Simulation summary

Task: estimate the PBEsol on r2SCAN geometries result for the recoil ejection of SiBr from the surface of H-terminated Si(111) (initially one H per surface Si) with 2.6 H atoms per nm² replaced by Br (kick along the outward normal to the group SiBr as a whole, which has 3 Si-Si bonds to the surface and whose Si lies 2.25 Å below the highest atom, 1.15 nm² cell at 0 K) (remark: the same calculation in r2SCAN missed its lab check on differences between elements' cohesive energies).
Answer: frozen-atom removal energy (to take neutral SiBr far away with every atom frozen) 6.13 eV